When BaMgCdGe2 (F222) is calculated with PBEsol+D3 (remark: doubtful: it includes the strain energy of another functional's geometry), the energy of mixing from BaMg2Ge2 and BaCd2Ge2 in the I4/mmm structure is -14.52 meV/atom.